* tetragonal MoPd9Ag2 [#123], neutral palladium vacancy (VPd) (site 2 of 4), 24-atom cell: r2SCAN meta-GGA mean radial displacement of the defect's first coordination shell (positive outward) -0.030 angstrom, maximum atomic displacement in the host lattice 0.117 angstrom
* monoclinic AsP [#10], 2D form, 1 layer: rVV10 E_vac − E_CBM 4.1 eV
* In3NP2 [I-4m2], Fe substituting for In (next to 2 N and 2 P), 1 in 15: TM (remark: doubtful: it includes the strain energy of another functional's geometry) substitutional energy 1.4 eV
* orthorhombic In5Ge(010) slab [#65], 8.2 Å film: HSE03 (remark: doubtful) E_vac − EF 3.9 eV
* rhombohedral CsInBr3(10-10) slab [#148], 4.7 Å film: HISS calculated bandgap 3.0 eV
* tetragonal Rb2ScAgF6 [#139], bromine substitutional on fluorine (BrF), 1 in 18: HSE06 hybrid DFT calculated maximum bandgap in the neighbourhood of the Fermi energy 4.492 eV, calculated energy of the lowest unoccupied state relative to the highest occupied state 4.492 eV
* half-Heusler TiPtGe [F-43m], Au substituting for Ti, 1 in 8: MACE-MPA-0 (machine-learned potential) substitutional energy 3.0 eV
* orthorhombic Zn2AlNO2(100) slab [#36], 14.2 Å film: r2SCAN meta-GGA ionization energy 5.8 eV